* CsFe2GeI8 [P1, triclinic]: r²SCAN+U+rVV10 nearest-neighbour Fe–I distance 2.54 Å, nearest-neighbour Ge–I distance 2.84 Å, nearest-neighbour Cs–I distance 3.79 Å